DFT results

At the MACE-MPA-0 (machine-learned potential) level, K on the Ba site (K$_{\mathrm{Ba}}$) in Ba$_{3}$P (space group No. 162) (substituted fraction x = 1/18) shows a substitution energy of 0.5 eV.

According to GGA-PBE, Al on the Ge site (Al$_{\mathrm{Ge}}$) (site 2 of 4) in Ge$_{2}$SiN$_{4}$ (space group No. 6) (substituted fraction x = 1/8) (remark: doubtful: it includes the strain energy of another functional's geometry) has a substitution energy of -1.5 eV.

At the WC level, Fe on the In site (Fe$_{\mathrm{In}}$) (next to 2 As, 1 P and 1 Sb) in In$_{6}$SbAs$_{2}$P$_{3}$ (space group No. 157) (substituted fraction x = 1/18) (remark: doubtful: it includes the strain energy of another functional's geometry) shows a substitution energy of 1.6 eV.

At the GGA-PBE level, Sn substituting for Al in LiAlS2 (space group R3m) (1 in 7) (remark: doubtful: it includes the strain energy of another functional's geometry) shows a substitution energy of 2.1 eV.

At the PET-OMat-S (machine-learned potential) level, Se at a substitutional site (Se$_{\mathrm{S}}$) in S (space group No. 152) (substituted fraction x = 1/27) shows a substitution energy of 0.1 eV.

At the GGA-PBE level, As on the Se site (As$_{\mathrm{Se}}$) in LaCuOSe (space group No. 129) (substituted fraction x = 1/8) shows a substitution energy of 1.1 eV.

According to optB88-vdW, Pt substituting for Li (site 1 of 2) in Li2NbOsO6 (space group R3) (1 in 8) (remark: doubtful: it includes the strain energy of another functional's geometry) has a substitution energy of 5.7 eV.

At the r2SCAN meta-GGA level, Al on the Ga site (Al$_{\mathrm{Ga}}$) in Li$_{2}$AuGa (space group No. 216) (substituted fraction x = 1/8) shows a substitution energy of 0.0 eV.

According to PBEsol+D3(BJ), Sb on the Si site (Sb$_{\mathrm{Si}}$) in ordered Sn$_{0.875}$Si$_{0.125}$ (space group No. 215) (substituted fraction x = 1/4) (remark: doubtful: it includes the strain energy of another functional's geometry) has a substitution energy of 0.0 eV.

At the SevenNet-0 (machine-learned potential) level, Al on the Be site (Al$_{\mathrm{Be}}$) in BeCo (space group No. 221) (substituted fraction x = 1/16) shows a substitution energy of -0.3 eV.

At the PBE+D3 level, Te on the As site (Te$_{\mathrm{As}}$) in ordered AlP$_{0.5}$As$_{0.5}$ (space group No. 160) (substituted fraction x = 1/7) (remark: doubtful: it includes the strain energy of another functional's geometry) shows a substitution energy of 1.1 eV.

According to GGA-PBEsol, Lu on the Ca site (Lu$_{\mathrm{Ca}}$) in Ca$_{3}$NbO$_{4}$ (space group No. 221) (substituted fraction x = 1/12) (remark: doubtful) has a substitution energy of -0.3 eV.

At the DFT-LDA level, Se on the N site (Se$_{\mathrm{N}}$) in BaN$_{2}$ (space group No. 15) (substituted fraction x = 1/16) (remark: doubtful: it includes the strain energy of another functional's geometry) shows a substitution energy of 1.7 eV.

At the PBEsol+D3(BJ) level, P at a substitutional site (P$_{\mathrm{C}}$) in cubic diamond (C) (substituted fraction x = 1/54) (remark: doubtful: it includes the strain energy of another functional's geometry) shows a substitution energy of 6.3 eV.

At the GGA-PBEsol level, B on the C site (B$_{\mathrm{C}}$) in ZrC (space group No. 194) (substituted fraction x = 1/16) (remark: doubtful) shows a substitution energy of 1.7 eV.

At the GGA-PBEsol level, Sn on the Al site (Sn$_{\mathrm{Al}}$) in Ga$_{2}$AlN$_{2}$As (space group No. 156) (substituted fraction x = 1/4) shows a substitution energy of 3.1 eV.

At the SCAN level, O substituting for C in TaWC (space group P3m1) (1 in 9) (remark: doubtful: it includes the strain energy of another functional's geometry) shows a substitution energy of -0.2 eV.

At the SevenNet-0 (machine-learned potential) level, Ti on the Zr site (Ti$_{\mathrm{Zr}}$) in Zr$_{2}$CN (space group No. 166) (substituted fraction x = 1/14) shows a substitution energy of 0.3 eV.

According to r2SCAN meta-GGA, W on the Ta site (W$_{\mathrm{Ta}}$) in Li$_{2}$TaNbS$_{6}$ (space group No. 26) (substituted fraction x = 1/4) (remark: doubtful: it includes the strain energy of another functional's geometry) has a substitution energy of 2.2 eV.

At the PBE+D3(BJ) level, Se on the P site (Se$_{\mathrm{P}}$) (site 2 of 3) in Zn$_{3}$PbSn$_{2}$P$_{6}$ (space group No. 115) (substituted fraction x = 1/12) (remark: doubtful: it includes the strain energy of another functional's geometry) shows a substitution energy of 0.0 eV.

At the r2SCAN+rVV10 level, Ga on the Zn site (Ga$_{\mathrm{Zn}}$) (site 2 of 5) in MgZn$_{5}$S$_{3}$Te$_{3}$ (space group No. 6) (substituted fraction x = 1/10) (remark: doubtful: it includes the strain energy of another functional's geometry) shows a substitution energy of 1.5 eV.

According to GGA-PBE, C on the N site (C$_{\mathrm{N}}$) in B1 HfN (substituted fraction x = 1/16) has a substitution energy of 0.9 eV.

At the GGA-PBEsol level, Fe on the Ni site (Fe$_{\mathrm{Ni}}$) in IrCo$_{2}$NiAl$_{4}$ (space group No. 123) (substituted fraction x = 1/4) shows a substitution energy of 0.5 eV.

At the PBE+D3(BJ) level, Sb on the Mo site (Sb$_{\mathrm{Mo}}$) (site 2 of 2) in ordered W$_{0.25}$Mo$_{0.75}$S$_{2}$ (space group No. 44) (substituted fraction x = 1/6) shows a substitution energy of 5.5 eV.